DFT results

EAM (force field) run on NiPtCoFe (space group Pmmm), uniaxial strain ε = +1% along [010] finished: strain energy = 0.256 meV atom⁻¹, applied uniaxial stress (σ > 0 for tension) = 0.721 GPa